Hf2Ti3VIn2C2 [Fmmm] | HSE (remark: doubtful: the cell and its end members may not have kept one structure) | mixing energy relative to HfTi2InC and HfV2InC in the P4/mmm structure: -5.341 meV per atom
Hf2TiV3In2C2 [Fmmm] | SevenNet-0 (machine-learned potential) (remark: doubtful: the cell and its end members may not have kept one structure) | mixing energy relative to HfTi2InC and HfV2InC in the P4/mmm structure: -3.814 meV per atom